Computed values

We ran DFT-r2SCAN on Mn3Si (P63/mmc) and found that its stabilisation energy of non-collinear magnetic order with respect to the lowest-energy collinear order is 101.1 meV per magnetic atom, its energy lowering due to spin noncollinearity with the structure frozen is 105.8 meV per magnetic atom, its stabilisation energy of non-coplanar magnetic order with respect to the lowest-energy planar or collinear order is 0.0 meV per magnetic atom, its energy lowering from the trial's own spin structure to the most stable one found, whether collinear or non-collinear is 101.1 meV per magnetic atom, its angle between moments on the nearest non-collinearly aligned neighbours is 120 deg and its m_net per magnetic atom (spins free to rotate) is 0.00 Bohr magnetons.